DFT (r2SCAN) predicts that monoclinic Dy₃Pt₇Ge₄ in C2/m has an elongation of the equilibrium shape of 1.05, a flatness of the equilibrium shape of 1.09, a share of the equilibrium shape on its main form of face of 28 %, a mean surface energy of the equilibrium shape of 1.23 J/m², a formation energy of a 5 nm particle of -0.847 eV per atom and a sphericity of the equilibrium shape of 0.93.
r2SCAN+rVV10 gives SiI2 in P63/m a theoretical band gap of 1.32 eV.
hybrid DFT (HSE06) predicts that rhombohedral CuZnScO₃ in R3m has a theoretical least direct gap of 3.86 eV, a density of 4.91 g/cm³ and an energy above competing phases of 3 meV/atom.
r2SCAN+rVV10, harmonic gives trigonal In₂SbSe₂ in P3̄m1 a lowest optical phonon at Γ (negative if imaginary) by r2SCAN of 15 cm⁻¹, a highest phonon at Γ without the LO shift by r2SCAN of 225 cm⁻¹, a lowest phonon among the waves that double the cell (negative if imaginary) by r2SCAN of 9 cm⁻¹, a most imaginary phonon (negative, or 0 if there is none) by r2SCAN of 0 cm⁻¹, a top of the phonon spectrum by r2SCAN of 226 cm⁻¹ and a mean phonon frequency by r2SCAN of 125 cm⁻¹.
DFT (r2SCAN) predicts that trigonal Co₈Ga₇Ge₅ in P3m1 has a density of 8.28 g/cm³ and an energy above competing phases of 25 meV/atom.
r2SCAN+U, scaled to measurement gives rhombohedral lithium magnesium orthophosphate (LiMgPO₄) in R3 an energy of Mn²⁺'s emission from r2SCAN+U of 2.45 eV.
DFT (r2SCAN) predicts that monoclinic Tl₂Mg₁₀Cd₄InAlSe₁₆ in Pm has a net magnetic moment of 0.00 μB per atom.
DFT (r2SCAN) gives tetragonal Cu₄Ga₃OsTe₈ in P4̄ a density of 6.46 g/cm³, an energy above competing phases of 137 meV/atom, a cohesive energy of 3.30 eV/atom and a states at Fermi level of 0.16 per eV per atom.
hybrid DFT (HSE06) gives monoclinic KTmZrSe₄ in P2₁/c (remark: 4f levels left out) a theoretical band gap of 1.87 eV.
DFT (r2SCAN) predicts that trigonal Au₃Ti₆N₄ in P3̄1m (NM calculation) has a density of 9.48 g/cm³, a cohesive energy of 5.78 eV/atom and a states at Fermi level of 0.64 per eV per atom.
DFT (r2SCAN) predicts that the (112) surface of calcium magnesium orthosilicate olivine has a surface energy of 1.37 J/m².
DFT (r2SCAN) predicts that the neutral Ir vacancy in cubic Ir₁₅Ga₁₆ in Fm3̄m (Ir-rich regime) has a formation energy of 0.20 eV.
r2SCAN+rVV10 gives trigonal Mn₂SnO₆ in P3̄1m a density of 6.03 g/cm³, an energy above competing phases of 3 meV/atom and a cohesive energy of 5.09 eV/atom.
DFT (r2SCAN) gives tetragonal Sr₂Nb₂O₅N in P4/nbm a volume of 13.0 Å³ per atom.
DFT (r2SCAN) predicts that the (110) surface of orthorhombic ThWCoSi₂ in Cccm has a surface energy of 1.83 J/m².
r2SCAN+rVV10 predicts that MgGa2Te2Se2 in C2 has a volume of 28.5 Å³ per atom.
DFT (r2SCAN) gives tetragonal ScVRu₂ in P4/mmm a net magnetic moment of 0.00 μB per atom.
DFT (r2SCAN) predicts that orthorhombic Zn₂OH(OH) in Cmc2₁ has a bulk modulus of 53 GPa.
hybrid DFT (HSE06) predicts that orthorhombic germanium(IV) oxide (GeO₂) in Pbcn has a theoretical band gap of 4.10 eV. Experiment gives GeO2 (amorphous) an optical gap of 5.63 eV.
DFT (r2SCAN) predicts that orthorhombic CsAg₂Te₂ in Pnma has a net magnetic moment of 0.00 μB per atom.
DFT (r2SCAN) gives rhombohedral Ta₂WC₃ in R3̄m a volume of 11.1 Å³ per atom.
DFT (r2SCAN) predicts that orthorhombic Fe₃Al₂B₂ in Cmmm has a shear modulus of 123 GPa and a Young's modulus of 299 GPa.
DFT (r2SCAN) predicts that tetragonal Tl₂TaO₄ in I4/mmm has a formation energy of -1.82 eV per atom.
r2SCAN+rVV10 gives cubic Ba₃BiI₃ in I4₁32 a net magnetic moment of 0.00 μB per atom.
DFT (r2SCAN) gives the (101̄2) surface of hexagonal AlTi₆O₃ in P6₃/mmc a surface energy of 2.11 J/m².
hybrid DFT (HSE06) predicts that Ge2SeS in R3m has a net magnetic moment of 0.00 μB per atom.
DFT (r2SCAN) gives orthorhombic WMoOsB in Cmc2₁ a net magnetic moment of 0.00 μB per atom.
r2SCAN+rVV10 predicts that the neutral Po vacancy in rhombohedral Na₂Ba₃HgPo₂Te₂ in R3̄m has a change of the net moment by a vacancy of 0.00 μB.
DFT (r2SCAN) predicts that the (100) surface of Gd2Hf3 in Cmcm has a surface energy of 0.70 J/m².
HSE06+D3 gives WB2S4 in P-6m2 a theoretical least direct gap of 2.88 eV and a density of 5.39 g/cm³.
DFT (r2SCAN) predicts that trigonal Mg₂Hf₂C in P3̄m1 has a formation energy of -0.46 eV per atom.
DFT (r2SCAN) gives tetragonal BaSr₂Cu₂Sc₂O₅Se₂ in I4/mmm a volume of 16.3 Å³ per atom.